compound & symmetry & theory & density of states at the Fermi energy [per eV per atom] \\
\hline
MgNi2Cu3 & #191 & DFT (r2SCAN) & 0.44 \\
Au3O4 & #14 & DFT (r2SCAN) & 0.37 \\
La3AsS2 & #71 & r2SCAN+rVV10 & 0.43 \\
ScCoSn2 & #63 & DFT (r2SCAN) & 0.39 \\
Ir2Ga & C2/m & DFT (r2SCAN) & 0.55 \\
CaMg7Ni5 & #44 & DFT (r2SCAN) & 0.50 \\
Mg2RhZn & #63 & DFT (r2SCAN) & 0.33 \\
Rb4NaCe3S8 & #166 & r2SCAN+rVV10 & 0.92 \\